crystal	symmetry	case	functional	result
Ba2PdGeO6	Fm-3m	point defect V(O)^×, O-rich	r2SCAN+rVV10	E_f 0.91 eV
Mn5Ga2B2	Cmce	-	r²SCAN	enthalpy of formation -0.23 eV/atom
Ag2BeGeSe4	I-4	-	r²SCAN	net magnetic moment μ 0.00 μB per atom
LaAcN2	Pna2_1	-	r2SCAN+rVV10	modulus of rigidity (G) 18 GPa; Young modulus 50 GPa
ordered Mg0.2Cd0.8S	I-4	point defect P(S)	the study of a defect (r2SCAN+rVV10, along one configuration coordinate)	Huang–Rhys parameter S of the defect center 15.7; width of the acceptor-related luminescence band at room temperature 0.36 eV
maricite-type AgMnVO4	-	-	r2SCAN+U+rVV10	maximum local magnetic moment 4.13 Bohr magnetons; magnetization 0.00 T; energy by which FM order is favored over the best competing order -5 meV per magnetic atom
antiperovskite Co3SnC	-	-	r²SCAN	enthalpy of formation 0.15 eV/atom
ordered Ba0.1Ca0.9Ir2	P-3m1	-	r2SCAN, harmonic	lowest Γ-point optical phonon frequency (r2SCAN, negative if imaginary) 16 cm⁻¹; max. phonon frequency at q = 0 (r2SCAN, without NAC) 254 cm⁻¹; lowest cell-doubling phonon frequency (r2SCAN, negative if imaginary) 8 cm⁻¹; most negative vibrational frequency with the r2SCAN meta-GGA (0 if all frequencies are real) 0 cm⁻¹; highest lattice vibrational frequency from the r2SCAN meta-GGA 256 cm⁻¹; r²SCAN mean phonon frequency 144 cm⁻¹